Q: What does PBEsol give for InAl2As3 (P3m1)?
A: The formation energy per atom is -0.33 eV/atom.